Computed values

DFT-r2SCAN predicts that Y2NbPt9 (P4/mmm) has a states at the Fermi level of 0.31 per eV per atom.

DFT-r2SCAN predicts that KTlSeO4 (Cmcm) has an electrons per atom (filled shells, K 3p) of 6.0, a band centre from the valence band top (filled shells, K 3p) of -11.48 eV, an electrons per atom (filled shells, Tl 6s) of 1.9, a band centre from the valence band top (filled shells, Tl 6s) of -2.65 eV, an electrons per atom (filled shells, Tl 6p) of 0.5 and a band centre from the valence band top (filled shells, Tl 6p) of -2.70 eV.

DFT-r2SCAN gives BaMg(CO3)2 (R-3) a bulk over shear modulus of 2.19, a longitudinal sound speed of 5.67 km/s, a transverse sound speed of 3.02 km/s, a mean sound speed of 3.38 km/s, a Debye temperature of 437 K and a minimum lattice thermal conductivity of 1.2 W/(m K).

DFT-r2SCAN predicts that LaPdAl3 (Pnma) has a volume of 20 Å³ per atom.